Computed values

Compound  Space group  Case  Functional  a-axis lattice constant [Å]  Lattice parameter b [Å]  Length of lattice vector c [Å]  ⟨dNN⟩ (dopant site, 4-fold coordination) [Å]  Atomic volume change ΔΩ/Ω0 [%]
orthorhombic Ga₂Se₃  Imm2  Al substitutional on Ga (AlGa), 1 in 18  DFT-r2SCAN  3.856  11.65  5.635  2.408  0.005